Formula  Space group  System  Method  Remark  Result  experiment
Bi₂InGaC₂O₂  P3m1, no. 156  -  HLE17  -  reciprocal of the direction-averaged inverse hole effective mass 0.413 m₀  -
C₂N₂Te₂  P2₁2₁2₁, no. 19  pressure: 4 GPa  HSE06+D3  doubtful: two programs disagree under rev-vdW-DF2  reciprocal of the direction-averaged inverse hole effective mass 1.967 m₀  -
monoclinic Y2O3  C2/m  +3% biaxial strain in the (010) plane  r²SCAN  -  reciprocal of the direction-averaged inverse hole effective mass 1.387 m₀; strain-induced change in total energy 19.46 meV per atom; mean in-plane stress σ_∥ (positive = tensile) 7.707 GPa  -
CdCN₂  R3̄m, no. 166  -  r²SCAN  doubtful  reciprocal of the direction-averaged inverse hole effective mass 0.858 m₀  -
SrPtH₄  Immm, no. 71  shear strain of +2.25% between the [001] and [100] directions  LDA  -  reciprocal of the direction-averaged inverse hole effective mass 0.396 m₀; strain-induced change in total energy 0.295 meV per atom; shearing stress (τ) 0.361 GPa  -
cubic perovskite KMnCl₃  -  pressure: 1 GPa  PBEsol  -  reciprocal of the direction-averaged inverse hole effective mass 0.958 m₀; maximum site-projected spin moment 4.239 Bohr magnetons  KMnCl3 (α, Pnma) at ambient pressure: ordered moment 4.6 μB (for Mn)
Mg₆SnO₈  Fm3̄m, no. 225  -0.75% equibiaxial strain in (001)  PBEsol  doubtful  reciprocal of the direction-averaged inverse hole effective mass 1.509 m₀  -
MgZn₅O₆  C222, no. 21  +1.6% equibiaxial strain in (010)  PBEsol  -  reciprocal of the direction-averaged inverse hole effective mass 0.519 m₀; strain-induced change in total energy 1.674 meV per atom; mean in-plane stress σ_∥ (positive = tensile) 1.443 GPa  -
LiTiIrSi  F-43m  -  PBEsol  -  reciprocal of the direction-averaged inverse hole effective mass 0.827 m₀; Hill-averaged shear modulus G_H 100.5 GPa; E_VRH 255.1 GPa; C11 264.3 GPa; C12 145.2 GPa  -
LuGaO₃  C2/m, no. 12  -  r²SCAN  doubtful  reciprocal of the direction-averaged inverse hole effective mass 1.367 m₀  -
C₂₀H₁₀N₄O₂  P1̄, no. 2  pressure: 2 GPa  SG4  -  reciprocal of the direction-averaged inverse hole effective mass 2.632 m₀  -
NaCuBrI  P3m1, no. 156  -  HSE06  doubtful  reciprocal of the direction-averaged inverse hole effective mass 0.677 m₀  -
InSe  -  2D sheet, uniaxial strain of +0.8% parallel to the shortest primitive vector  GLLB-SC  doubtful  reciprocal of the direction-averaged inverse hole effective mass 4.046 m₀  -
Li2AgAsI6  R-3  -  OFR2  -  reciprocal of the direction-averaged inverse hole effective mass 0.564 m₀  -
Hf₄PdPtNi₂Si₄  Pm, no. 6  -  PBEsol  -  reciprocal of the direction-averaged inverse hole effective mass 0.710 m₀  -
SrAl2SnO6  R32  -  LDA  doubtful  reciprocal of the direction-averaged inverse hole effective mass 2.217 m₀  -
BiNbO4  Cmc21  +0.75% biaxial strain in the (001) plane  PBEsol  -  reciprocal of the direction-averaged inverse hole effective mass 1.399 m₀; strain-induced change in total energy 0.932 meV per atom; mean in-plane stress σ_∥ (positive = tensile) 1.778 GPa  -
MgLu₂SiO₆  R3̄, no. 148  -  r²SCAN  doubtful  reciprocal of the direction-averaged inverse hole effective mass 2.231 m₀  -
Cs2CaSnO4  P1  -  r²SCAN  doubtful  reciprocal of the direction-averaged inverse hole effective mass 6.369 m₀  -
CsCrSb2S7  C2  -  PBEsol  -  reciprocal of the direction-averaged inverse hole effective mass 3.364 m₀; maximum site-projected spin moment 2.635 Bohr magnetons  -
LiTaPtZn  F4̄3m, no. 216  -  LDA (VWN)  -  reciprocal of the direction-averaged inverse hole effective mass 0.294 m₀  -
rhombohedral LaAlO₃  R3̄c, no. 167  shear strain of +2.4% between the [11̄00] and [112̄0] directions  PBEsol+D3(BJ)  doubtful  reciprocal of the direction-averaged inverse hole effective mass 1.458 m₀  -
Na₂LiTiCl₆  P3̄m1, no. 164  -  r²SCAN  -  reciprocal of the direction-averaged inverse hole effective mass 3.444 m₀; maximum site-projected spin moment 0.857 Bohr magnetons  -
P₄SeO₇  P1̄, no. 2  pressure: 4 GPa  r2SCAN+D3(BJ)  doubtful  reciprocal of the direction-averaged inverse hole effective mass 2.830 m₀  -